DFT results

alpha-aluminum(III) oxide, mercury on the aluminum site, charge 0, spin 1/2, about C1 symmetry, nucleus: O with 3 Al at 1.87 to 2.02 Å and 1 Hg at 2.20 Å, with the most spin by HSE06 → p contribution to the site's PAW-sphere spin magnetisation 0.219 electrons
wurtzite gallium mononitride [P63mc, no. 186], cerium on the gallium site, defects of charge +1 at 1×10²⁰ cm⁻³, no scattering by free electrons or holes, mean over crystal directions by r2SCAN + T-matrix and Boltzmann transport (remark: this method missed its lab check on dopants that give free carriers; the defect's scattering is probably a little low) → lattice thermal conductivity (LTC) at T = 200 K 114 W m⁻¹ K⁻¹, lattice thermal conductivity (LTC) at T = 400 K 73.9 W m⁻¹ K⁻¹, lattice thermal conductivity (LTC) at T = 600 K 56.0 W m⁻¹ K⁻¹
amorphous In-Ga oxide (In:Ga = 3:1), O atom (bonded to 2 In and 1 Ga at 1.86 to 2.18 Å), defect-free, quenched sample 8 by LAK on r2SCAN geometries (remark: such values missed their lab check; a learned potential made the glass) → nuclear quadrupole coupling constant C_Q of ¹⁷O 3.68 MHz
Ti2CN [I41/amd], F trapped at a vacancy of Ti, F next to 5 Ti and 1 C, host C displaced off the lattice sites, including the vacancy's formation, F taken from HF with release of H2, removed Ti referred to the pure element by PBEsol on rescaled r2SCAN geometries (remark: not checked against measurements) → solution energy E_sol excluding zero-point energy 5.52 eV, ZPE-corrected solution energy (ZPE from r2SCAN) 5.46 eV
Mo3Si (trimolybdenum silicide) [Pm-3n, no. 223], platinum on the molybdenum site, rich limits from the elemental reference phases or the onset of spontaneous vacancy formation, neglecting secondary compound phases by PBEsol on r2SCAN geometries (remark: not checked against measurements) → Pt impurity formation energy in the Mo-rich limit, referenced to bulk Pt 1.27 eV, Pt impurity formation energy in the Si-rich limit, referenced to bulk Pt 0.78 eV
AlH(CH3)2 adsorbed on Al/Sc-terminated Al3Sc(111) precovered with 8.6 Cl per nm², 1.16 nm² cell by optB88-vdW//rev-vdW-DF2 (remark: the same calculation in rev-vdW-DF2 missed its lab check on clean surfaces; an adsorbed state may be short-lived; it binds differently on the clean surface) → change in E_ads with respect to the pristine surface (positive = less strongly bound) 0.22 eV
reaction of adsorbed RhCl(CO)2 with adsorbed O to give adsorbed RhCl(CO) and adsorbed CO2 on Rh(211) pre-covered with 7.5 O atoms per nm², slab cell with a surface area of 1.07 nm² by rev-vdW-DF2 (remark: this method missed its lab check on clean surfaces' barriers; the layer rearranges into a higher form than its reference, and a lower one may exist; the barrier may be too high, as the path starts above the reactants' lowest state; the barrier may be too low, as DFT didn't follow the whole path) → E_act vs. separately adsorbed reactants 1.70 eV
cubic aluminium antimonide, manganese on the aluminum site, charge state -1, 5 unpaired electrons, free-carrier scattering neglected, defect concentration 1 × 10²⁰ cm⁻³ by PBEsol (partly with r2SCAN force constants) + T-matrix and Boltzmann transport (remark: the same calculation in r2SCAN missed its lab check on dopants that give free carriers; the defect's scattering is probably a little low; leaves out scattering by the defect's spin or reorientation) → mode-averaged phonon-defect scattering rate at 0.5 THz with only the interatomic force constants (IFCs) perturbed 0.067 ns⁻¹, mode-averaged phonon-defect scattering rate at 1 THz with only the interatomic force constants (IFCs) perturbed 1.9 ns⁻¹, mode-averaged phonon-defect scattering rate at 1.5 THz with only the interatomic force constants (IFCs) perturbed 44 ns⁻¹, mode-averaged phonon-defect scattering rate at 2 THz with only the interatomic force constants (IFCs) perturbed 42 ns⁻¹, mode-averaged phonon-defect scattering rate at 3 THz with only the interatomic force constants (IFCs) perturbed 11 ns⁻¹
transition state of the gas-phase ligand exchange Ta(N(CH3)2)5 + BH3 → TaH(N(CH3)2)4 + BH2N(CH3)2, step 2 of the 2-step singlet mechanism by ωB97X-D3(BJ) → boron–nitrogen distance for the bond that the reaction forms 1.42 Å, B-N Mayer bond order (bond formed by the reaction) 1.26
one adsorbed copper atom at a step with a triangular microfacet (B type) on the (0001) surface of osmium by transition-state theory on PBEsol with r2SCAN+rVV10's prefactor (remark: the same calculation in r2SCAN+rVV10 missed its lab check on barriers; only a scale, as the barrier is under 3 kT) → per-path rate constant for adatom hopping on the terrace at 400 °C 1.2e+11 s⁻¹
an adlayer of atomic O on Ir(100), 1.19 nm² cell by rev-vdW-DF2 → work function of the adsorbate-covered surface at 0.8 per nm² 5.88 eV, mean atoms-in-molecules (Bader) net charge per adsorbate at 0.8 per square nanometre -0.73 e, work function of the adsorbate-covered surface at 2.5 per nm² 6.03 eV, mean atoms-in-molecules (Bader) net charge per adsorbate at 2.5 per square nanometre -0.73 e, work function of the adsorbate-covered surface at 5.0 per nm² 6.29 eV, mean atoms-in-molecules (Bader) net charge per adsorbate at 5.0 per square nanometre -0.71 e
amorphous InGaZnO_x (In/Ga/Zn molar ratio 5/1/6), In atom (bonded to 5 O; 3.94 Å from the defect) at an O vacancy holding two H (charge +2; as one H on metal and a hydroxyl; the missing O was bonded to 4 Zn; nearest metals Zn at 1.9 Å, Zn at 1.9 Å, Zn at 2.0 Å, Zn at 2.0 Å and Ga at 3.6 Å) by LAK on r2SCAN geometries (remark: such values missed their lab check, which had only other elements; a learned potential made the glass) → C_Q(¹¹⁵In) -208 MHz
baddeleyite-type hafnium(IV) oxide, complex of niobium on the hafnium site and nitrogen at an interstitial site, charge -1, spin 1/2, about C1 symmetry, nucleus: Nb with 7 O at 2.00 to 2.33 Å and 1 N at 2.10 Å, part of the defect and with the most spin by PBEsol on HSE06 geometries (remark: this charge is never the stable one) → local spin population from Voronoi analysis 0.710 electrons
anatase TiO2 [I41/amd], vacancy of Ti, net spin 2 μB at charge 0 and 1 μB at charge -1, in a metastable form at charge 0 by r2SCAN (remark: one charge is never the lowest (negative U); one vibration describes it poorly; from an extrapolated curve; such barriers missed their lab check, and real ones can be far lower) → classical electron capture barrier at charge 0 from the configuration coordinate diagram 0.04 eV, Marcus-theory energy barrier to electron capture, initial charge 0 0.09 eV
amorphous SiO2 with 4.1 OH per nm², band of the Si-O stretch of OH bonded to Si (one mode per cell) at the reacting site after the step O-H* + (O)2Hf(NEtMe)2* → (O)3Hf(NEtMe)* + HNEtMe (earlier: Hf(NEtMe)4 binds at O-H and loses NEtMe as HNEtMe, then the grafted group loses NEtMe as HNEtMe to another O-H), 1.5 nm² cell by r2SCAN+rVV10 (remark: one small patch, and a learned potential made the glass; the product may have lower forms) → mean length of the bonds involved in the stretch 1.598 Å, Cartesian harmonic force constant k coupling the two atoms along their bond 31.2 eV/Å², fraction of the band's vibrational character from the assigned motion 70 %
Co (cobalt metal) [Fm-3m, no. 225], Cl atom adsorption on the (111) surface, Cl in a mid-terrace hcp site on unreconstructed vicinal (332), coordinated to 3 terrace Co, close-packed B-type steps (triangular microfacet), terrace width 11.3 Å, one Cl per 7.3 Å of step by PBEsol → z − z(unrelaxed terrace) 1.77 Å, minimum Cl-Co distance 2.28 Å
amorphous ternary oxide containing gallium and zinc in a mole ratio of 1 to 2, O atom (bonded to 4 Zn; 2.77 Å from the defect) at an O vacancy holding one H (charge +1; as H on metal; the missing O was bonded to 1 Ga and 3 Zn; nearest metals Ga at 1.7 Å, Zn at 2.2 Å, Zn at 2.3 Å, Zn at 2.6 Å and Zn at 3.4 Å) by r2SCAN (remark: not checked against measurements; a learned potential made the glass; without the cell's charged background, about 0.2 eV higher per unit of positive charge; with the core hole its sign may differ) → initial-state O 1s core-level shift (CLS) from the mean O binding energy in the defect-free film -0.12 eV, O 1s binding energy shift in the initial-state approximation, relative to the same atom without the defect 0.31 eV
a Si dangling bond (backed by two Si and one O) near the interface of HfSiO4 on Si(001), 0.7 Å into the Si from interface 1, the upper (001) face of Si against HfSiO4, total charge 0, reaction: Si• + H2O → Si-OH + H by HISS + transition-state theory with a kT/h prefactor (remark: one path at one site in one model; the released atom ends up bonded, not free; more than one step, with one saddle converged; not checked against measurements) → log10(k_reverse [s⁻¹]) at 125 °C, incl. ZPE -1.2, log10(k_reverse [s⁻¹]) at 400 °C, incl. ZPE 4.8
rhombohedral Bi2Se3 [R-3m], Ag on Bi's site, with the pure elements as reservoirs by r2SCAN+rVV10 with HSE06 band edges (remark: not checked against measurements) → midgap formation energy 1.35 eV, defect charge state q (E_F at midgap) -2 e
amorphous InGa3Zn2O8 with an amorphous HfO2 overlayer, O atom (bonded to 1 Zn at 2.02 Å, 1 Ga at 2.13 Å and 2 In at 2.14 to 2.25 Å; 5.0 Å from the defect's centre; 2.4 Å into the amorphous InGa3Zn2O8 from the interface) at an O vacancy (charge 0; 2.0 Å into the amorphous HfO2 from the interface) in a stack by HSE06 ΔSCF (remark: atoms' shifts narrowly missed their lab check; one small model of the interface; this charge may be bound only by the small cell) → change in the same atom's O 1s binding energy on introducing the defect -0.13 eV
H2O(ads) on PF3-precovered Ru(0001) with a PF3 areal density of 2.9 × 10^14 cm⁻², slab cell with a surface area of 1.02 nm² by rev-vdW-DF2 → adsorbate net charge from Bader charge analysis 0.07 e, work function change upon adsorption, ΔΦ -0.40 eV, wavenumber of the stiffest harmonic adsorbate mode 3653 cm-1
2H-MoTe2 [P63/mmc], Ni on Mo's site, with the pure elements as reservoirs by r2SCAN+rVV10 with HSE06 band edges (remark: not checked against measurements) → midgap formation energy 2.04 eV, defect charge state q (E_F at midgap) 0.00 e
intermediate that forms as the NH2O⁻ ion splits the Ge–Si bond of an aqueous Ge(SiH3)3-SiH3 cluster used to model SiGe, 3 further explicit waters, etchant at 1 mol/L, direct path with no adduct; at this point: with the bond broken and a new group on the center by ωB97M-V/SMD//B3LYP-D4 → Wiberg bond index of the Ge–Si bond to the leaving group 0.03, intrinsic atomic orbital partial charge on the central germanium atom 0.28 e, leaving-silicon IAO charge -0.26 e, new-bond Ge–O Wiberg index 0.65
adsorbate-free β-Si3N4(0001), N atom (in C8H21N2Si; bonded to 2 C and Si, and to Si of the surface) of reacted SiH2(NEt2)2 (split into C8H21N2Si (on N and Si) and H (on Si)), coverage 0.67 × 10¹⁴ cm⁻² by r2SCAN ΔSCF on r2SCAN+rVV10 geometries (remark: its lab check passed, but had no case like this; the surface is metastable, as it has a lower form; other products may be lower) → N 1s binding energy (referenced to the vacuum level of the adsorbate-free surface, calibrated to one measured line) 405.90 eV, ΔBE(N 1s) vs. the substrate peak 3.27 eV, N 1s BE shift from the substrate line (initial-state part only) 3.19 eV, ΔBE_final(N 1s) vs. substrate peak 0.08 eV